## interstitial hydrogen in amorphous indium gallium zinc oxide (In:Ga:Zn = 1:1:4), structure 3, 156 atoms per cell, EF = EC, μ = ½E(H2)
HSE results
remark: a learned potential made the glass; the activation energy is too high, to judge by measurements
formation plus migration energy for long-range diffusion, from the lowest-energy site, charge state +1: 0.28 eV

## the reaction SiH3Br* → SiH2Br* + H* on Mo(111)
rev-vdW-DF2 results
remark: this method missed its lab check; it probably has a faster way to split
energy barrier for the surface reaction from the adsorbed initial state: 0.03 eV
transition-state energy referenced to the vapour-phase reactant: -2.05 eV

## an interstitial N2 molecule in amorphous Ga-Zn oxide (Ga:Zn = 1:2), at a site beside a void where it rests at charge 0 as an N2 molecule, with N bonded to no metal, and N bonded to no metal, Fermi level at the conduction band minimum, against N2 gas
HSE results
remark: a learned potential made the glass; not checked against measurements; without dispersion; one site in one model
formation energy in charge state 0: 0.24 eV

## monoclinic HfO2 in P21/c, point defect F(i), net magnetization 2 μB (q = +1), 1 μB (q = 0), metastable geometry for q = 0
HISS results
remark: the same atoms are lower as another defect; such values missed their lab check
Eem for electron capture at q = +1 (vertical, if radiative): 3.74 eV

## methylated amorphous SiO2 (a model of SiOCH), with 2.8 Si-CH3 and 1.4 OH per nm², MoCl5 adsorbed, 1.45 nm² cell
r2SCAN+rVV10 results
remark: one patch of a glass that a learned potential made; the slab may have a lower form
adsorption-induced dipole moment per cell, positive if its positive end points away from the surface: -0.40 e Å
zero-point vibrational energy correction to E_ads: 0.03 eV
entropy of adsorption in the harmonic approximation at 250 °C and 1 bar: -183 J/(mol K)

## amorphous InGaZnO4, O atom (bonded to 1 Ga and 2 Zn; 3.35 Å from the defect) at an O vacancy (charge 0; the missing O was bonded to 1 In, 1 Ga and 1 Zn; nearest metals Ga at 1.7 Å, Zn at 1.8 Å, In at 2.4 Å, Zn at 3.2 Å and In at 3.4 Å)
r²SCAN results
remark: such values missed their lab check; a learned potential made the glass
NQCC C_Q for ¹⁷O: 5.93 MHz
asymmetry parameter η of the electric field gradient tensor: 0.66

## hybrid organosilica glass (SiCOH) with CH2 substituted for one in four bridging oxygens (simulation cell Si32C16O48H32), one NO molecule, single-cell bottleneck, center-to-nearest-atom distance 1.82 Å in the pristine glass, closest approach 2.21 Å between O and H
rev-vdW-DF2 on r2SCAN+rVV10 geometries results
remark: not checked against measurements; the glass is a bond-switching model; the search can miss sites where the gas takes an electron or reacts
energy barrier for permeation from the gas phase to the highest saddle point on the most favourable path through the glass: 0.11 eV
activation energy for diffusion, from the most stable site to the top of the easiest path through the glass: 0.39 eV

## one Re atom on a perfect, vacancy-free 1T-PtSe2 ML sheet (freestanding)
rev-vdW-DF2 on r2SCAN+rVV10 geometries results
remark: the same calculation in r2SCAN+rVV10 missed its lab check; a second code binds it more weakly
binding strength at the deepest site, measured from the isolated atom (positive if bound): 4.64 eV

## gas-phase reaction SiMe3(NMe2) + HF → SiMe2F(NMe2) + CH4
transition-state theory on ωB97M-V//PBE0-D3(BJ) results
remark: not checked against measurements; the barrier from the reactants' complex may be much higher
log10 of the effective first-order rate constant in s⁻¹ for 100 Pa of coreactant at 200 °C: -12.0
log10 of the effective first-order rate constant in s⁻¹ for 100 Pa of coreactant at 300 °C: -9.6
log10 of the effective first-order rate constant in s⁻¹ for 100 Pa of coreactant at 400 °C: -7.8

## MgO, N(O)–H(i) center, ground-state configuration in each charge state
HSE results
remark: the pair may not be bound; not checked against measurements
change in defect formation energy at -1.5% volumetric strain under hydrostatic deformation, charge state -2, Fermi level at the VBM: 276 meV
change in defect formation energy at +1.5% volumetric strain under hydrostatic deformation, charge state -2, Fermi level at the VBM: -272 meV
ΔEf at -2% biaxial strain in the (001) plane, lowest-energy defect orientation, q = -2, EF = E_VBM: 296 meV
ΔEf at +2% biaxial strain in the (001) plane, lowest-energy defect orientation, q = -2, EF = E_VBM: -659 meV
ΔE_form (-1% strain, uniaxial stress ∥ [110], q = -2, EF at VBM, most stable orientation): 39 meV
ΔE_form (+1% strain, uniaxial stress ∥ [110], q = -2, EF at VBM, most stable orientation): -233 meV

## polar orthorhombic ZrO2 (space group 29) with cation-site Ca at 3.12% and compensating O vacancies on 1.56% of the O sublattice, (111) film, -1% biaxial strain, Zr31CaO63 SQS cell, homogeneous polarization switching with polar and spacer layers interchanged
r²SCAN results
remark: the same calculation in r2SCAN+rVV10 missed its lab check; real films switch at far lower fields
homogeneous-switching coercive field from the path's steepest slope, forward: 7.4 MV/cm
theoretical intrinsic coercivity from the steepest slope of the polarization-reversal path, backward: 5.9 MV/cm

## amorphous InGaZnO_x (In/Ga/Zn molar ratio 3/1/1), In atom (bonded to 6 O at 2.10 to 2.28 Å), quenched sample no. 1, free of defects
LAK on r2SCAN geometries results
remark: such values missed their lab check, which had only other elements; a learned potential made the glass
indium-115 quadrupolar coupling C_Q: -220 MHz